Simulation summary

compound & theory & shortest bond from adsorbate O to surface Cu [Å] & longest O-C bond length within the adsorbate [Å] & C-C bond length within the adsorbate [Å] & C-F bond length within the adsorbate [Å] \\
\hline
OC(O)CFO adsorbed on the Cu(111) surface & rev-vdW-DF2 & 2.01 & 1.26 & 1.52 & 1.36 \\